First-principles data

Q: What does r2SCAN give for Hf₂Pd₃AgIn₂ (space group #115)?
A: The crystal density is 11.77 g cm⁻³, the decomposition energy (negative if stable) is 27 meV/atom, the cohesive energy (E_coh) is 4.65 eV atom⁻¹ and the DOS(E_F) is 0.48 per eV per atom.

Q: What does r2SCAN+D4, averaged at 300 K give for ordered Zr₀.₅Ti₀.₅NI (space group #25)?
A: The average hole effective mass is 0.40 m_0.